Simulation summary

With DFT-PBEsol, we obtain for the (11-20) surface of Ni₃AgAl₄ (R3m) (4.1 Å thick film) (remark: doubtful: the cells may differ in a second way, such as a distortion that only some of them made, so their differences needn't come from the stated change) a WF of 4.31 eV.